Calculated properties

| crystal | symmetry | system | functional | remark | surface energy σ [J m-2] |
|---|---|---|---|---|---|
| Cu2Mo4O13 (011) surface | No. 2 | - | DFT-r2SCAN | - | 0.29 |
| Be8Ge8BiP15 (100) surface | No. 1 | - | DFT-r2SCAN | - | 1.03 |
| Hg3Zn3Se4S2 (001) surface | No. 122 | - | r2SCAN+rVV10 | - | 0.48 |
| Pt3Ti2Ta2O12 (301) surface | No. 201 | - | DFT-r2SCAN | may be polar | 1.04 |
| TlLa7GaAl7O24 | R3 | (3-1-21) surface | DFT-r2SCAN | - | 1.49 |
| NbWB (010) surface | No. 63 | - | DFT-r2SCAN | - | 3.35 |
| CuCdBeAlTe4 (110) surface | No. 82 | - | r2SCAN+rVV10 | - | 0.50 |
| Zn2SnSiN4 (010) surface | No. 31 | - | r2SCAN+rVV10 | - | 1.43 |
| Zr5In7Ga5Sn3 | I4/m | (121) surface | DFT-r2SCAN | - | 0.89 |
| Ti5Si (0001) surface | No. 155 | - | DFT-r2SCAN | - | 2.19 |
| As2SeS2 | C2/m | (401) surface | r2SCAN+rVV10 | - | 0.20 |
| calcium arsenate (Ca3(AsO4)2) | No. 15 | (11-1) surface plane | DFT-r2SCAN | - | 0.77 |
| Ta6Co8Be15 (100) surface | No. 225 | no spin | DFT-r2SCAN | - | 2.91 |
| tetragonal CsAuI3 perovskite | I4/mmm | (114) surface | r2SCAN+rVV10 | may be polar | 0.27 |
| WRe2Fe2CoP3 | Pnma | (121) surface | DFT-r2SCAN | - | 2.22 |
| Rh2TiSn (112) surface | No. 139 | - | DFT-PBEsol | - | 1.56 |
| AcSn3 (221) surface | No. 221 | - | DFT-r2SCAN | - | 0.55 |
| Ac3S4 (100) surface | No. 220 | - | DFT-r2SCAN | - | 0.68 |
| Li6VO5Cl (331) surface | No. 216 | - | DFT-r2SCAN | - | 0.67 |
| ZnWN2 (01-12) surface | No. 160 | - | DFT-r2SCAN | may be polar | 2.09 |
| LaTiSbO6 (2-1-12) surface | No. 149 | - | DFT-r2SCAN | - | 1.03 |
| Hf2TaW3 (10-10) surface | No. 194 | - | DFT-r2SCAN | - | 2.87 |
| Al5As3S3 | Pc | (010) surface | r2SCAN+rVV10 | - | 0.54 |
| BiAuTe3Cl | P-3m1 | (0001) surface | r2SCAN+D4 | - | 0.09 |